{"formula": "AgNbO3/La0.5Bi0.5ScO3 heterostructure, (001) orientation, at the in-plane lattice constant of PbHf0.75Ge0.25O3", "xc": "a dielectric-dependent hybrid with spin–orbit coupling", "hole barrier from the first layer into the second [eV]": 0.0133, "calculated first layer's gap [eV]": 2.20, "calculated second layer's gap [eV]": 3.84}